According to r2SCAN, HfSc (R-3m, #166) has an average Bader volume per Sc atom of 18.1 Å3 and an average Bader volume per Hf atom of 27.3 Å3.
According to r2SCAN, Ca2La2MgTi3O12 (P1) has an average Bader volume per Ca atom of 11.7 Å3, an average Bader volume per La atom of 17.2 Å3, an average Bader volume per Mg atom of 4.4 Å3, an average Bader volume per Ti atom of 6.7 Å3 and an average Bader volume per O atom of 12.7 Å3.
According to r²SCAN+rVV10, C11H17NO2 (P21) has an average Bader volume per C atom of 9.2 Å3, an average Bader volume per H atom of 5.5 Å3, an average Bader volume per O atom of 15.4 Å3 and an average Bader volume per N atom of 14.5 Å3.
At the r2SCAN level, CuLaSb (P-6m2, #187) shows an average Bader volume per La atom of 24.0 Å3, an average Bader volume per Cu atom of 19.5 Å3 and an average Bader volume per Sb atom of 31.2 Å3.
According to r2SCAN, LuCsP2O7 (P2_1/c, #14) has an average Bader volume per Cs atom of 36.6 Å3, an average Bader volume per Lu atom of 11.9 Å3, an average Bader volume per P atom of 2.8 Å3 and an average Bader volume per O atom of 17.1 Å3.
At the r²SCAN+rVV10 level, C10H11F4N3O6 (C2) shows an average Bader volume per C atom of 6.4 Å3, an average Bader volume per H atom of 3.5 Å3, an average Bader volume per O atom of 16.4 Å3, an average Bader volume per N atom of 13.8 Å3 and an average Bader volume per F atom of 14.3 Å3.
According to r2SCAN, Ga5RhSc6 (Cmmm, #65) has an average Bader volume per Sc atom of 11.7 Å3, an average Bader volume per Rh atom of 26.8 Å3 and an average Bader volume per Ga atom of 24.5 Å3.
At the r2SCAN level, Ti6Al2N (P-3m1) shows an average Bader volume per Ti atom of 13.2 Å3, an average Bader volume per Al atom of 22.8 Å3 and an average Bader volume per N atom of 11.2 Å3.
According to r2SCAN, AlZn (Cm, #8) has an average Bader volume per Zn atom of 16.2 Å3 and an average Bader volume per Al atom of 14.3 Å3.
According to r2SCAN, CuPd6Co2 (P-6m2, #187) has an average Bader volume per Co atom of 11.2 Å3, an average Bader volume per Pd atom of 15.4 Å3 and an average Bader volume per Cu atom of 11.6 Å3.
According to r2SCAN, CuNi4Fe (Pmmm, #47) has an average Bader volume per Fe atom of 10.3 Å3, an average Bader volume per Ni atom of 11.1 Å3 and an average Bader volume per Cu atom of 10.8 Å3.
According to r2SCAN, Nb5Si3N (P63/mcm) has an average Bader volume per Nb atom of 13.6 Å3, an average Bader volume per Si atom of 17.6 Å3 and an average Bader volume per N atom of 9.8 Å3.
At the r2SCAN level, BaPd3F9 (C2221) shows an average Bader volume per Ba atom of 25.3 Å3, an average Bader volume per Pd atom of 15.2 Å3 and an average Bader volume per F atom of 14.7 Å3.
At the r2SCAN level, Sr5Si2Sb (I4/mcm, #140) shows an average Bader volume per Sr atom of 23.2 Å3, an average Bader volume per Si atom of 41.8 Å3 and an average Bader volume per Sb atom of 59.6 Å3.
According to r2SCAN, In2Pt9Ni (P4/mmm, #123) has an average Bader volume per Ni atom of 9.9 Å3, an average Bader volume per Pt atom of 16.9 Å3 and an average Bader volume per In atom of 12.7 Å3.
According to r²SCAN+U+rVV10, MnTl3Br6 (P-1, #2) has an average Bader volume per Tl atom of 29.1 Å3, an average Bader volume per Mn atom of 12.4 Å3 and an average Bader volume per Br atom of 35.6 Å3.
At the r²SCAN+rVV10 level, UFr2S4 (I4/mmm, #139) shows an average Bader volume per Fr atom of 42.9 Å3, an average Bader volume per U atom of 17.4 Å3 and an average Bader volume per S atom of 32.3 Å3.
At the r²SCAN+rVV10 level, Sr3Na3SbAs2 (P-62m, #189) shows an average Bader volume per Na atom of 9.9 Å3, an average Bader volume per Sr atom of 22.2 Å3, an average Bader volume per Sb atom of 59.8 Å3 and an average Bader volume per As atom of 48.4 Å3.
According to r²SCAN+rVV10, C12H12CuN2O7S (P-1, #2) has an average Bader volume per N atom of 16.0 Å3, an average Bader volume per H atom of 4.4 Å3, an average Bader volume per Cu atom of 9.9 Å3, an average Bader volume per C atom of 9.6 Å3, an average Bader volume per O atom of 15.4 Å3 and an average Bader volume per S atom of 5.0 Å3.
At the r2SCAN level, CoFe7 (C2/m, #12) shows an average Bader volume per Fe atom of 11.5 Å3 and an average Bader volume per Co atom of 12.0 Å3.
At the r²SCAN+U level, K3FeAs2O6 (P-3m1) shows an average Bader volume per K atom of 18.0 Å3, an average Bader volume per Fe atom of 7.8 Å3, an average Bader volume per As atom of 20.1 Å3 and an average Bader volume per O atom of 14.2 Å3.
According to r²SCAN+rVV10, AgSb4Te7 (P-3m1, #164) has an average Bader volume per Ag atom of 20.0 Å3, an average Bader volume per Sb atom of 25.3 Å3 and an average Bader volume per Te atom of 36.1 Å3.
At the r²SCAN+rVV10 level, Ga2HgBaCl8 (R-3, #148) shows an average Bader volume per Ba atom of 28.5 Å3, an average Bader volume per Hg atom of 39.8 Å3, an average Bader volume per Ga atom of 11.0 Å3 and an average Bader volume per Cl atom of 32.8 Å3.
According to r²SCAN+U, MnP3O9 (manganese(III) metaphosphate) (P-1, #2) has an average Bader volume per Mn atom of 8.0 Å3, an average Bader volume per P atom of 2.9 Å3 and an average Bader volume per O atom of 15.8 Å3.
At the r²SCAN+rVV10 level, InCa2Cl5 (Cmcm, #63) shows an average Bader volume per Ca atom of 13.1 Å3, an average Bader volume per In atom of 32.2 Å3 and an average Bader volume per Cl atom of 33.4 Å3.
According to r²SCAN+rVV10, RaSeF (C2/m, #12) has an average Bader volume per Ra atom of 28.7 Å3, an average Bader volume per Se atom of 34.2 Å3 and an average Bader volume per F atom of 15.0 Å3.
At the r2SCAN level, ordered Au3In0.5Al0.5 (C2/m, #12) shows an average Bader volume per Au atom of 20.4 Å3, an average Bader volume per In atom of 15.7 Å3 and an average Bader volume per Al atom of 6.8 Å3.
At the r²SCAN+rVV10 level, C18H3BF12 (Aea2) shows an average Bader volume per C atom of 9.5 Å3, an average Bader volume per H atom of 5.7 Å3, an average Bader volume per B atom of 3.0 Å3 and an average Bader volume per F atom of 15.4 Å3.
At the r2SCAN level, Al9Ga2Zn (P4/mmm, #123) shows an average Bader volume per Zn atom of 17.3 Å3, an average Bader volume per Ga atom of 20.0 Å3 and an average Bader volume per Al atom of 14.9 Å3.
At the r²SCAN+rVV10 level, C12H22N2O2S2 (P-1, #2) shows an average Bader volume per C atom of 8.0 Å3, an average Bader volume per H atom of 5.9 Å3, an average Bader volume per O atom of 16.8 Å3, an average Bader volume per N atom of 11.0 Å3 and an average Bader volume per S atom of 26.8 Å3.
According to r2SCAN, Al4Ga2La (Cmmm, #65) has an average Bader volume per La atom of 23.1 Å3, an average Bader volume per Ga atom of 25.2 Å3 and an average Bader volume per Al atom of 15.2 Å3.
At the r²SCAN+rVV10 level, PdVSe4 (Cm) shows an average Bader volume per Pd atom of 15.3 Å3, an average Bader volume per V atom of 9.6 Å3 and an average Bader volume per Se atom of 25.8 Å3.